First-principles data

According to RPBE ΔSCF on r2SCAN+rVV10 geometries, a surface Mo atom (bonded to 10 Mo, and to O and C of the adsorbate; 0.1 Å above the adsorbate-free surface's top heavy atom; one of 3 alike) beside reacted tricarbonyl(2,3-dimethylbutadiene)ruthenium (split into C8H10O2Ru (on Mo) and CO (on Mo)) on Mo(110) (clean surface) (adsorption density 0.89 nm⁻²) (remark: its lab check passed, but had no case like this; other products may be lower) has an EB(Mo 3d5/2) (EF = 0, calibrated to one experimental line) of 227.98 eV and a XPS chemical shift of Mo 3d5/2 from the substrate component of 0.09 eV.